Formula & Symmetry & Case & Method & Mean electron effective mass [electron masses] \\
\hline
A-type Y2O3 & P-3m1 & at 10 GPa & GLLB-SC & 0.91 \\
ordered Hf0.75Zr0.25O2 & P-42m & +1% biaxial strain in the (001) plane & DFT (LDA) & 0.81 \\
InN4ScY2 & Pmmm & +6.75% shear strain between [100] and [010] & DFT-PBE & 0.19 \\
BaHf2O6Sr & P4/mmm & - & MS2 & 0.47 \\